Q: What does r2SCAN give for Cs3ZrOF5 (I4mm)?
A: The 5p-projected electron count per Cs site in the occupied bands is 5.9, the band center ε_5p − E_VBM of occupied Cs states is -6.77 eV, the 4d-projected electron count per Zr site in the occupied bands is 1.7, the band center ε_4d − E_VBM of occupied Zr states is -2.87 eV, the 2p-projected electron count per O site in the occupied bands is 5.0 and the band center ε_2p − E_VBM of occupied O states is -0.27 eV.

Q: What does r2SCAN give for Cu2HgMnSe4 (I-42m)?
A: The 4p-projected electron count per Se site in the occupied bands is 4.8 and the occupied Se 4p band center relative to the Fermi level is -2.95 eV.

Q: What does r2SCAN give for Cu3PO4 (P-3m1)?
A: The 3d-projected electron count per Cu site in the occupied bands is 9.7, the band center ε_3d − E_VBM of occupied Cu states is -1.42 eV, the 3p-projected electron count per P site in the occupied bands is 1.1, the band center ε_3p − E_VBM of occupied P states is -8.04 eV, the 2p-projected electron count per O site in the occupied bands is 5.1 and the band center ε_2p − E_VBM of occupied O states is -6.00 eV.

Task: estimate the r2SCAN+U result for BiScCr2O6 (R3).
Answer: 6s-projected electron count per Bi site in the occupied bands 1.8, band center ε_6s − E_VBM of occupied Bi states -8.57 eV, 6p-projected electron count per Bi site in the occupied bands 1.2, band center ε_6p − E_VBM of occupied Bi states -4.69 eV, 3d-projected electron count per Sc site in the occupied bands 1.1 and band center ε_3d − E_VBM of occupied Sc states -3.80 eV

Q: What does r2SCAN+U give for V3(P2O7)2 (P21/c)?
A: The 3d-projected electron count per V site in the occupied bands is 3.2, the occupied V 3d band center relative to the Fermi level is -2.67 eV, the 3p-projected electron count per P site in the occupied bands is 1.0, the occupied P 3p band center relative to the Fermi level is -7.96 eV, the 2p-projected electron count per O site in the occupied bands is 4.8 and the occupied O 2p band center relative to the Fermi level is -5.77 eV.

Q: What does r2SCAN+rVV10 give for La3AsTe6 (Cmc21)?
A: The 5d-projected electron count per La site in the occupied bands is 1.9, the band center ε_5d − E_VBM of occupied La states is -2.51 eV, the 4f-projected electron count per La site in the occupied bands is 0.2, the band center ε_4f − E_VBM of occupied La states is -1.11 eV, the 4s-projected electron count per As site in the occupied bands is 1.9 and the band center ε_4s − E_VBM of occupied As states is -10.73 eV.

Task: estimate the r2SCAN result for La2Mn3Cu9P7 (P-6).
Answer: 5d-projected electron count per La site in the occupied bands 2.3, 4f-projected electron count per La site in the occupied bands 0.3, occupied La 4f band center relative to the Fermi level -2.36 eV, 3d-projected electron count per Mn site in the occupied bands 5.6, occupied Mn 3d band center relative to the Fermi level -3.58 eV and 3d-projected electron count per Cu site in the occupied bands 9.7

Q: What does r2SCAN give for MnTi3Te6 (R-3)?
A: The 5p-projected electron count per Te site in the occupied bands is 4.5 and the occupied Te 5p band center relative to the Fermi level is -3.12 eV.

Task: estimate the r2SCAN result for PdTiO4 (Cmmm).
Answer: 4d-projected electron count per Pd site in the occupied bands 7.8, occupied Pd 4d band center relative to the Fermi level -4.54 eV, 3d-projected electron count per Ti site in the occupied bands 1.9, occupied Ti 3d band center relative to the Fermi level -4.24 eV, 2p-projected electron count per O site in the occupied bands 4.8 and occupied O 2p band center relative to the Fermi level -3.71 eV

Q: What does r2SCAN give for InGaF4 (C2/m)?
A: The 4p-projected electron count per Ga site in the occupied bands is 0.6, the band center ε_4p − E_VBM of occupied Ga states is -5.95 eV, the 2p-projected electron count per F site in the occupied bands is 5.6 and the band center ε_2p − E_VBM of occupied F states is -4.53 eV.

Task: estimate the r2SCAN+rVV10 result for Ag(NH3)Br (P21/m).
Answer: 4d-projected electron count per Ag site in the occupied bands 9.9, band center ε_4d − E_VBM of occupied Ag states -2.33 eV, 2p-projected electron count per N site in the occupied bands 4.3, band center ε_2p − E_VBM of occupied N states -5.95 eV, 1s-projected electron count per H site in the occupied bands 0.5 and band center ε_1s − E_VBM of occupied H states -7.27 eV

Task: estimate the r2SCAN result for ZrSnTe (P4/nmm).
Answer: 4d-projected electron count per Zr site in the occupied bands 3.1, occupied Zr 4d band center relative to the Fermi level -2.76 eV, 5s-projected electron count per Sn site in the occupied bands 1.3, occupied Sn 5s band center relative to the Fermi level -8.03 eV, 5p-projected electron count per Sn site in the occupied bands 2.8 and occupied Sn 5p band center relative to the Fermi level -3.57 eV